Compound & Case & Functional & Remark & Lower limit of the common logarithm of the Mo(110)-to-SiOCH uptake-rate ratio at 150 °C & Maximum log10 ratio of uptake rates, Mo(110) over SiOCH, at 150 °C (upper bound) \\
\hline
bare Mo(110) versus methylated amorphous SiO₂ (a model of SiOCH), with 2.8 Si-CH₃ and 1.4 OH per nm² & initial uptake of bis(ethylcyclopentadienyl)ruthenium after the inhibitor aniline (100 Pa; a layer with a one-molecule gap in each cell wherever it stays), p_precursor = 10 Pa & transition-state theory on optB88-vdW//r2SCAN+rVV10 (no better than guessing on published processes) & r2SCAN+rVV10 missed its lab check on sticking probabilities; first steps on ideal surfaces, not a film's selectivity; one patch of a glass that a learned potential made; the limits are for a further step that takes 1 s or no time; the slab may have a lower form; this approach missed its lab check on selectivity; uptake on SiOCH is rough & 14.4 & 18.1 \\